Computed values

Calculations on B incorporated on the Ga sublattice (B_Ga) (site 4 of 6) in AsGa6N3P2 (Pm) (sublattice concentration 1/12) with DFT-r2SCAN yield a length of lattice vector a of 6.031 angstrom, a b of 3.511 angstrom, a unit-cell parameter c of 8.535 angstrom, an average distance from the dopant site to its nearest neighbor of 1.610 angstrom and a ΔV_atom/V_atom of -3.765 %.
With DFT-r2SCAN, we obtain for Ti3In (P4/mmm) a length of lattice vector a of 3.283 angstrom, a unit-cell parameter c of 6.729 angstrom, a theoretical density of 5.916 g/cc, a mean nearest-neighbour (NN) spacing of 2.834 angstrom and an average distance d_avg from Ti to the 8 nearest atoms of 2.845 angstrom.
Calculations on Sb incorporated on the Te sublattice (Sb_Te) (3-fold site) in AgITe3 (Pmna) (sublattice concentration 1/24) with DFT-r2SCAN yield a length of lattice vector a of 16.55 angstrom, a b of 4.883 angstrom, a unit-cell parameter c of 8.934 angstrom, a mean distance between the dopant and its 3 nearest neighbours of 2.785 angstrom and a ΔV_atom/V_atom of -0.619 %.
Calculations on CdSe2Te6Zn7 (Pmm2) with DFT-r2SCAN yield a length of lattice vector a of 4.284 angstrom, a b of 8.583 angstrom and a unit-cell parameter c of 12.10 angstrom.
With DFT-r2SCAN, we obtain for Ga incorporated on the Zn sublattice (Ga_Zn) (site 2 of 2) in CdHg4Te8Zn3 (Cmm2) (sublattice concentration 1/6) a length of lattice vector a of 9.077 angstrom, a b of 9.171 angstrom, a unit-cell parameter c of 12.74 angstrom, a mean distance between the dopant and its 4 nearest neighbours of 2.766 angstrom and a ΔV_atom/V_atom of 1.174 %.
With DFT-r2SCAN, we obtain for Cs4RbKSb2 (P-6m2) a length of lattice vector a of 6.351 angstrom and a unit-cell parameter c of 11.99 angstrom.
With DFT-r2SCAN, we obtain for As incorporated on the Ti sublattice (As_Ti) in rock salt CTi (Fm-3m) (sublattice concentration 1/16) a length of lattice vector a of 4.334 angstrom, a mean distance between the dopant and its 6 nearest neighbours of 2.155 angstrom and a ΔV_atom/V_atom of 0.465 %.
Calculations on AlGaN4Sc2 (Pm) with DFT-r2SCAN yield a length of lattice vector a of 4.569 angstrom, a b of 3.281 angstrom and a unit-cell parameter c of 6.707 angstrom.
Calculations on CoIn5Sm (P4/mmm) with DFT-PBEsol (remark: not the ground state) yield a length of lattice vector a of 4.544 angstrom and a unit-cell parameter c of 7.454 angstrom.
Calculations on Co incorporated on the Mn sublattice (Co_Mn) in CGaMnV (P-3m1) (sublattice concentration 1/8) with DFT-PBEsol yield a length of lattice vector a of 2.880 angstrom, a unit-cell parameter c of 12.45 angstrom, a mean distance between the dopant and its 3 nearest neighbours of 1.957 angstrom and a ΔV_atom/V_atom of -0.545 %.
With DFT-PBEsol, we obtain for YSc2Pd4In (R-3m) a length of lattice vector a of 4.678 angstrom and a unit-cell parameter c of 22.92 angstrom.
With DFT-r2SCAN, we obtain for BiIn (I4/m) a length of lattice vector a of 12.16 angstrom, a unit-cell parameter c of 3.282 angstrom, a theoretical density of 8.862 g/cc, a mean nearest-neighbour (NN) spacing of 3.176 angstrom and a shortest interatomic contact of 3.176 angstrom.
Calculations on AgBa3O9Sb2 (P-3m1) with DFT-r2SCAN yield a length of lattice vector a of 5.859 angstrom and a unit-cell parameter c of 7.269 angstrom.
Calculations on BiO4Ru (P21/c) with DFT-PBEsol yield a length of lattice vector a of 7.488 angstrom, a b of 5.392 angstrom, a unit-cell parameter c of 7.444 angstrom, a theoretical density of 8.419 g/cc, a mean nearest-neighbour (NN) spacing of 1.985 angstrom and a conventional unit cell angle β of 100.9 degrees.
With r2SCAN+D3(BJ), we obtain for Hf3SSe2Te3 (R3) a length of lattice vector a of 6.640 angstrom, a unit-cell parameter c of 19.41 angstrom, a theoretical density of 7.448 g/cc, a mean nearest-neighbour (NN) spacing of 2.675 angstrom and an average layer-to-layer distance of 6.471 angstrom.
With DFT-r2SCAN, we obtain for Ru4Rh5 (I4/mmm) a length of lattice vector a of 8.049 angstrom, a unit-cell parameter c of 3.788 angstrom, a theoretical density of 12.44 g/cc, a mean nearest-neighbour (NN) spacing of 2.626 angstrom and a shortest interatomic contact of 2.578 angstrom.
With DFT-r2SCAN, we obtain for Mn incorporated on the Ni sublattice (Mn_Ni) in C2NiTi4 (Cmcm) (sublattice concentration 1/6) a length of lattice vector a of 3.077 angstrom, a b of 10.24 angstrom, a unit-cell parameter c of 10.98 angstrom, a mean distance between the dopant and its 6 nearest neighbours of 2.453 angstrom and a ΔV_atom/V_atom of -0.050 %.
Calculations on As incorporated on the Sb sublattice (As_Sb) in Cu3Sb4Y3 (I-43d) (sublattice concentration 1/16) with DFT-r2SCAN yield a length of lattice vector a of 9.541 angstrom, a mean distance between the dopant and its 3 nearest neighbours of 2.549 angstrom and a ΔV_atom/V_atom of -0.821 %.
Calculations on CoMnPtZn (F-43m) with DFT-r2SCAN yield a length of lattice vector a of 5.968 angstrom.
Calculations on BaCa2Se4Zn (Cmcm) with DFT-r2SCAN yield a length of lattice vector a of 4.214 angstrom, a b of 14.27 angstrom and a unit-cell parameter c of 14.58 angstrom.
With r2SCAN+rVV10, we obtain for P incorporated on the S sublattice (P_S) (2-fold site) in GePtS2Se (C2/m) (5% P doping) a length of lattice vector a of 14.43 angstrom, a b of 3.531 angstrom, a unit-cell parameter c of 9.422 angstrom, a mean distance between the dopant and its 2 nearest neighbours of 2.320 angstrom and a ΔV_atom/V_atom of -0.014 %.
Calculations on a (110) film of CrRuIrGa (about 10 Å thick) with DFT-PBEsol (remark: not the ground state) yield a length of lattice vector a of 4.218 angstrom, a b of 5.965 angstrom, a mean nearest-neighbour (NN) spacing of 2.512 angstrom and an out-of-plane distance between the outermost atoms of 8.970 angstrom.
With DFT-r2SCAN, we obtain for Al incorporated on the Si sublattice (Al_Si) in Cs2H6Si (Fm-3m) (sublattice concentration 1/8) a length of lattice vector a of 8.563 angstrom, a mean distance between the dopant and its 6 nearest neighbours of 1.738 angstrom and a ΔV_atom/V_atom of 1.414 %.
Calculations on O substituting for S (site 1 of 2) in TaS2 (R-3m) (1 in 16) with r2SCAN+D3(BJ) yield a length of lattice vector a of 3.338 angstrom, a unit-cell parameter c of 36.00 angstrom, a mean distance between the dopant and its 3 nearest neighbours of 2.079 angstrom and a ΔV_atom/V_atom of -1.227 %.